Within ωB97X-D3(BJ), gaseous Fe(dmbd)⁻ (sextet, anion of: (2,3-dimethylbutadiene)iron) (remark: a ground state's spin is unsure; the ion may have a lower form) is found to have a zero-point vibrational energy of 3.815 eV.

gaseous Rh(acac)(C2H4)⁺ (doublet, cation of: (acetylacetonato)(ethylene)rhodium) was studied in ωB97X-D3(BJ), where its zero-point vibrational energy equals 4.596 eV.

gaseous SiMe(NCO)⁻ (doublet, anion of: (isocyanato)(methyl)silicon) was studied in ωB97X-D3(BJ), where its zero-point vibrational energy equals 1.328 eV, its lowest harmonic vibrational wavenumber equals 67 1/cm and its highest harmonic frequency ω_max equals 3087 1/cm.

gaseous AlMe2(OSiMe3)⁺ (doublet, cation of: dimethyl(trimethylsiloxo)aluminium) was studied in ωB97X-D3(BJ), where its zero-point vibrational energy equals 5.061 eV.

Within ωB97X-D3(BJ), gaseous RuEt⁺ (triplet, rearranged, cation of: ethylruthenium) is found to have a zero-point vibrational energy of 1.719 eV, a lowest harmonic vibrational wavenumber of 344 1/cm and a highest harmonic frequency ω_max of 3217 1/cm.

gaseous Ru(CO)4(NCMe)⁺ (doublet, cation of: (acetonitrile)tetracarbonylruthenium) was studied in ωB97X-D3(BJ), where its zero-point vibrational energy equals 2.208 eV.

gaseous Rh(PMe3)⁺ (triplet, cation of: (trimethylphosphine)rhodium) was studied in ωB97X-D3(BJ), where its zero-point vibrational energy equals 3.144 eV.

gaseous SeI4 (name: selenium tetraiodide) was studied in ωB97X-D3(BJ), where its zero-point vibrational energy equals 0.076 eV, its lowest harmonic vibrational wavenumber equals 42 1/cm and its highest harmonic frequency ω_max equals 282 1/cm.

gaseous MoH6⁻ (doublet, anion of: molybdenum hexahydride) was studied in ωB97X-D3(BJ), where its zero-point vibrational energy equals 1.035 eV, its lowest harmonic vibrational wavenumber equals 334 1/cm and its highest harmonic frequency ω_max equals 1944 1/cm.

Within ωB97X-D3(BJ), gaseous BCl3(OMe2)⁺ (doublet, cation of: trichloro(dimethyl ether)boron) is found to have a zero-point vibrational energy of 2.486 eV.

gaseous YCl2(OEt)⁺ (doublet, cation of: dichloro(ethoxo)yttrium) was studied in ωB97X-D3(BJ), where its zero-point vibrational energy equals 1.864 eV.

gaseous HfCl2(NMe2) (name: dichloro(dimethylamido)hafnium) was studied in ωB97X-D3(BJ), where its zero-point vibrational energy equals 2.292 eV.